orthorhombic Mo3ReS8 (molybdenum rhenium sulfide) in Pmm2, No. 25, +1.6% (010) biaxial strain
functional: r2SCAN+D3(BJ)
electronic density of states near the Fermi level (within about 0.4 eV): 0.308 states/eV per atom
E_strained − E_unstrained: 5.602 meV per atom
mean in-plane stress σ_∥ (positive = tensile): 3.112 GPa

rhombohedral Co3NiSi8 (cobalt nickel silicide) in R-3m, No. 166
functional: PBE
electronic density of states near the Fermi level (within about 0.4 eV): 0.277 states/eV per atom

hexagonal Cu3S2Se in P-6m2, No. 187
functional: PBE
electronic density of states near the Fermi level (within about 0.4 eV): 0.359 states/eV per atom

orthorhombic ordered NbW0.5Mo0.5S4 in Pmm2, No. 25, +1% (010) biaxial strain
functional: r2SCAN
electronic density of states near the Fermi level (within about 0.4 eV): 0.392 states/eV per atom

monoclinic Sn5Si6 (tin silicide) in C2/c, No. 15, pressurized to 4 GPa
functional: PBEsol
electronic density of states near the Fermi level (within about 0.4 eV): 0.449 states/eV per atom

hexagonal WNbAlN3 (tungsten niobium aluminum nitride) in P-62m, No. 189
functional: PBE
electronic density of states near the Fermi level (within about 0.4 eV): 0.287 states/eV per atom
ΔE relative to the P-6 configuration: -8.180 meV per atom

MoCu5 in R-3c, +3% biaxial strain in the (0001) plane
functional: PBE
electronic density of states near the Fermi level (within about 0.4 eV): 0.796 states/eV per atom

monoclinic ordered TiNiGe0.25Si0.75 in Pm, No. 6, pressurized to 8 GPa
functional: PBE
electronic density of states near the Fermi level (within about 0.4 eV): 0.499 states/eV per atom